At the r2SCAN+rVV10 level, C12H12CuN10O2 (P2_1/c) shows a hole effective density of states (Nv) at 300 K of 6.9e+20 per cm³, a splitting between the top valence band and the next same-spin band of 0.00 eV and an energy separation between the spin-up and spin-down valence-band maxima of 0.29 eV.
According to r2SCAN+U, ScNi2BiO6 (R3) has a hole effective density of states (Nv) at 300 K of 1.1e+21 per cm³, a splitting between the top valence band and the next same-spin band of 0.00 eV and an energy separation between the spin-up and spin-down valence-band maxima of 0.03 eV.